First-principles data

rhombohedral F$_3$H$_5$Lu$_8$O$_8$ (#160) by HSE06 => V/N 12.2 Å³/atom
orthorhombic Ac$_2$Cl$_8$CsK (#74) by PET-MAD-S 1.6 (machine-learned potential) => formation enthalpy -2.57 eV per atom
TiPtCu4 (F-43m), Sc substituting for Ti, 1 in 4 by PBEsol => energy of substitution -0.71 eV
PdPbF6 (R-3m), (11-20) surface, 3.7 Å film by PET-MAD-S 1.6 (machine-learned potential) => surface energy σ 0.28 J/m^2